Computed values

compound & symmetry & theory & result & expt. \\
\hline
BiSnTe$_3$ & No. 160 & r²SCAN+rVV10 & D$_{calc}$ 7.11 g/cm3; energy relative to competing phases 24 meV atom⁻¹; atomisation energy per atom 2.93 eV atom⁻¹; electronic density of states at the Fermi level N(E$_F$) 0.53 per eV per atom & - \\
Na$_2$Sn$_2$Bi & No. 65 & r²SCAN+rVV10 & D$_{calc}$ 6.09 g/cm3; energy relative to competing phases 32 meV atom⁻¹; atomisation energy per atom 2.59 eV atom⁻¹; electronic density of states at the Fermi level N(E$_F$) 0.41 per eV per atom & - \\
alpha-manganese telluride & No. 194 & r²SCAN & D$_{calc}$ 6.19 g/cm3; energy relative to competing phases 48 meV atom⁻¹; atomisation energy per atom 3.31 eV atom⁻¹ & density 6.08 g/cm³ (α, NiAs type, 293 K, X-ray unit cell volume), cohesive energy 585 kJ/mol (heats of formation) \\
La$_2$Zr$_3$Si$_4$ & No. 14 & r²SCAN & D$_{calc}$ 5.63 g/cm3; energy relative to competing phases 21 meV atom⁻¹; atomisation energy per atom 5.70 eV atom⁻¹; electronic density of states at the Fermi level N(E$_F$) 0.67 per eV per atom & - \\
IrSbS & Pca21 & r²SCAN & D$_{calc}$ 10.25 g/cm3; energy relative to competing phases -108 meV atom⁻¹; atomisation energy per atom 4.79 eV atom⁻¹ & IrSbS (pyrite type, P213): density 10.45 g/cm³ (298 K, ordered, X-ray density) \\
Ti$_3$OsB$_4$ & No. 38 & GGA-PBEsol & D$_{calc}$ 7.88 g/cm3; energy relative to competing phases 200 meV atom⁻¹; electronic density of states at the Fermi level N(E$_F$) 0.39 per eV per atom & - \\
Ni4AlSi3 & Pm & r²SCAN & D$_{calc}$ 5.92 g/cm3; energy relative to competing phases 49 meV atom⁻¹; atomisation energy per atom 5.01 eV atom⁻¹; electronic density of states at the Fermi level N(E$_F$) 0.23 per eV per atom & - \\
thulium phosphide & No. 225 & r²SCAN & D$_{calc}$ 7.66 g/cm3; energy relative to competing phases -282 meV atom⁻¹; electronic density of states at the Fermi level N(E$_F$) 0.08 per eV per atom & density 7.669 g/cm³ (X-ray) \\
La$_2$Ni$_2$Zn & No. 71 & r²SCAN+rVV10 & D$_{calc}$ 7.65 g/cm3; energy relative to competing phases 0 meV atom⁻¹; atomisation energy per atom 4.31 eV atom⁻¹; electronic density of states at the Fermi level N(E$_F$) 0.77 per eV per atom & - \\
scheelite-type scandium vanadate & No. 88 & r²SCAN & D$_{calc}$ 4.25 g/cm3; energy relative to competing phases 24 meV atom⁻¹; atomisation energy per atom 6.46 eV atom⁻¹ & ScVO4 (I41/amd): density 3600 kg/m³ \\
Sc$_3$Se$_3$S & No. 214 & r²SCAN & D$_{calc}$ 4.35 g/cm3; energy relative to competing phases 28 meV atom⁻¹; atomisation energy per atom 5.23 eV atom⁻¹; electronic density of states at the Fermi level N(E$_F$) 0.42 per eV per atom & - \\
magnesium zirconate & No. 161 & r²SCAN & D$_{calc}$ 4.73 g/cm3; energy relative to competing phases 48 meV atom⁻¹; atomisation energy per atom 6.57 eV atom⁻¹ & - \\